First-principles data

Calculations on AuCu2PSe4 (I-42m, no. 121) with hybrid DFT (HSE06) yield a calculated band gap of 0.74 eV. Calculations on CsH3Sn (R3m, no. 160) with DD-r2SCANH with spin-orbit coupling yield a calculated band gap of 2.43 eV.